Simulation summary

[DFT (PBEsol)] SrCa2YSe4 [P2/m]: average DOS within approximately ±0.4 eV of the Fermi level = 0.264 states/eV per atom
[DFT (r2SCAN)] Sr2Au3Ag [Cm], neutral Au vacancy (site 3 of 3), 24-atom cell: average DOS within approximately ±0.4 eV of the Fermi level = 0.313 states/eV per atom
[DFT (LDA)] InGaAsSb [P4mm]: average DOS within approximately ±0.4 eV of the Fermi level = 0.390 states/eV per atom
[DFT (PBEsol)] HfTiGe₄ [C2/m], Zr(Ti), 1 of 6 replaced: average DOS within approximately ±0.4 eV of the Fermi level = 0.582 states/eV per atom
[r²SCAN+SOC] ZrPtAl [P6̄2c], Pd(Pt) (next to 6 Al and 3 Zr), 1 of 12 replaced: average DOS within approximately ±0.4 eV of the Fermi level = 0.414 states/eV per atom
[mBEEF] Pt₂TeSe [P6̄m2]: average DOS within approximately ±0.4 eV of the Fermi level = 0.524 states/eV per atom, formation energy referenced to the P63/mmc phases of PtTe and PtSe = 1.288 meV per atom
[DFT (PBEsol)] TiRhCuAl [F-43m]: average DOS within approximately ±0.4 eV of the Fermi level = 0.692 states/eV per atom
[DFT (PBEsol)] V₂MoSi [P4₂/mmc] (remark: doubtful: the average over energy may be far from the value at the Fermi level itself, and can even change the other way): average DOS within approximately ±0.4 eV of the Fermi level = 0.796 states/eV per atom